First-principles data

DFT (r2SCAN) predicts that monoclinic Cu2ZnSiSe2S2 (C2) has a k²_max (thickness-shear mode) of 0.1 %, a maximum effective transverse piezoelectric stress constant of a clamped thin film of 0.08 C/m² and a maximum piezoelectric energy-harvesting figure of merit (FOM) of 0.08 GPa. r2SCAN+rVV10 and r2SCAN predicts that monoclinic ZnBeTe2 (Cm) has a k²_max (thickness-shear mode) of 0.5 %, a maximum effective transverse piezoelectric stress constant of a clamped thin film of 0.12 C/m² and a maximum piezoelectric energy-harvesting figure of merit (FOM) of 0.18 GPa. r2SCAN and HSE06 predicts that Sr2LaCu2GaO7 (Ima2) has a k²_max (thickness-shear mode) of 2.0 %, a maximum effective transverse piezoelectric stress constant of a clamped thin film of 0.58 C/m² and a maximum piezoelectric energy-harvesting figure of merit (FOM) of 2.3 GPa. DFT (r2SCAN) gives hexagonal La3MgAlS7 (P63) a k²_max (thickness-shear mode) of 17.4 %, a maximum effective transverse piezoelectric stress constant of a clamped thin film of 1.26 C/m² and a maximum piezoelectric energy-harvesting figure of merit (FOM) of 7.2 GPa. DFT (r2SCAN) predicts that orthorhombic BaSrPdF6 (Aea2) has a k²_max (thickness-shear mode) of 0.6 %, a maximum effective transverse piezoelectric stress constant of a clamped thin film of 0.11 C/m² and a maximum piezoelectric energy-harvesting figure of merit (FOM) of 0.19 GPa. DFT (r2SCAN) gives tetragonal InGe2NbO8 (I-4m2) a k²_max (thickness-shear mode) of 9.5 %, a maximum effective transverse piezoelectric stress constant of a clamped thin film of 1.48 C/m² and a maximum piezoelectric energy-harvesting figure of merit (FOM) of 14.3 GPa. DFT (r2SCAN) predicts that monoclinic ZnInGaSe2S2 (C2) has a k²_max (thickness-shear mode) of 1.3 %, a maximum effective transverse piezoelectric stress constant of a clamped thin film of 0.23 C/m² and a maximum piezoelectric energy-harvesting figure of merit (FOM) of 0.64 GPa. r2SCAN+rVV10 and r2SCAN gives Mg3Ga2Se6 (R3) a k²_max (thickness-shear mode) of 2.4 %, a maximum effective transverse piezoelectric stress constant of a clamped thin film of 0.23 C/m² and a maximum piezoelectric energy-harvesting figure of merit (FOM) of 0.72 GPa.